Simulation summary

crystal  system  method  remark  result
an isolated pair of neutral Cs and Ir atoms  lowest electronic state found, relative to the separate atoms  scalar-relativistic r2SCAN  not checked against measurements; lacks spin-orbit coupling, which matters here  pair potential V(r) at r = 2 Å 0.644 eV; pair potential V(r) at r = 2.2 Å -1.145 eV; pair potential V(r) at r = 2.4 Å -1.912 eV
neon–potassium neutral-atom pair in isolation  lowest-energy electronic solution found, vs. two non-interacting atoms  scalar-relativistic PBE0  not checked against measurements  pair potential V(r) at r = 0.9 Å 69.62 eV; pair potential V(r) at r = 1 Å 48.69 eV; pair potential V(r) at r = 1.1 Å 35.01 eV; pair potential V(r) at r = 1.2 Å 25.08 eV; pair potential V(r) at r = 1.3 Å 17.62 eV; pair potential V(r) at r = 1.4 Å 12.13 eV
potassium–cadmium neutral-atom pair in isolation  lowest-energy electronic solution found, vs. two non-interacting atoms  scalar-relativistic PBE0  not checked against measurements  pair potential V(r) at r = 2 Å 4.921 eV; pair potential V(r) at r = 2.2 Å 2.937 eV; pair potential V(r) at r = 2.4 Å 1.697 eV; pair potential V(r) at r = 2.6 Å 0.940 eV; pair potential V(r) at r = 2.8 Å 0.476 eV; pair potential V(r) at r = 3 Å 0.199 eV
beryllium–tin neutral-atom pair in isolation  lowest-energy electronic solution found, vs. two non-interacting atoms  scalar-relativistic PBE0  not checked against measurements  pair potential V(r) at r = 0.125 Å 9141.6 eV; pair potential V(r) at r = 0.15 Å 6663.2 eV; pair potential V(r) at r = 0.2 Å 3957.9 eV; pair potential V(r) at r = 0.25 Å 2515.0 eV; pair potential V(r) at r = 0.3 Å 1659.8 eV; pair potential V(r) at r = 0.35 Å 1138.4 eV